{"compound": "Hf4BC3", "space_group": "Pm-3m", "system": "neutral Hf vacancy (next to 6 C), 32-atom cell", "method": "r²SCAN+rVV10", "D(E) averaged from about 0.4 eV below to about 0.4 eV above E_F [states/eV per atom]": 0.344}
{"compound": "Ca2Ag5Zn5", "space_group": "Pmmm", "system": "Sr substituting for Ca (next to 10 Ag and 8 Zn), 1 in 4", "method": "vdW-DF2", "D(E) averaged from about 0.4 eV below to about 0.4 eV above E_F [states/eV per atom]": 0.433}